Task: estimate the PBEsol result for trigonal YSc2N3 [P-3m1, #164] (-0.5% biaxial strain parallel to (0001)).
Answer: mean density of states in a window of roughly ±0.4 eV centred on E_F 0.043 states/eV per atom, E_strained − E_unstrained 0.913 meV/atom and average of the two in-plane principal stresses (tension taken as positive) -2.230 GPa

Q: What does r²SCAN+D4 give for tetragonal LuBa2Cu3O6 [P4/mmm, #123]?
A: The mean density of states in a window of roughly ±0.4 eV centred on E_F is 0.323 states/eV per atom.

Q: What does revPBE give for trigonal Ta3Zr2CrN6 [P3m1, #156]?
A: The mean density of states in a window of roughly ±0.4 eV centred on E_F is 0.413 states/eV per atom, the electron spin polarization in an energy window around E_F is 13.38 % and the largest local magnetic moment (spin contribution) is 2.217 Bohr magnetons.

Task: estimate the r²SCAN+rVV10 result for orthorhombic Pt3NiSi4 [Pmc21, #26] (under biaxial strain of +1.5% in the (001) plane, other dimensions fixed).
Answer: mean density of states in a window of roughly ±0.4 eV centred on E_F 0.276 states/eV per atom